First-principles data

crystal	space group	functional	closest Ru–Al contact distance [Å]	closest Ru–Ge contact distance [Å]
Ru₂AlGe	P4/mmm	DFT-r2SCAN	2.58	2.58